First-principles data

rev-vdW-DF2 gives atomic F on the Al-terminated θ-CuAl2(001) surface (weakest-bound F at 9.6 atoms/nm² (7/cell), most stable site, others still adsorbed) (remark: the layer reconstructs the surface, and other reconstructions may be lower) a vertical offset of F above the highest atoms of the clean substrate of 1.03 Å, a distance between F and the closest Al atom of 1.83 Å, a nearest-neighbor F–F distance between this atom and the rest of the layer of 2.54 Å and a F Bader charge of -0.94 e.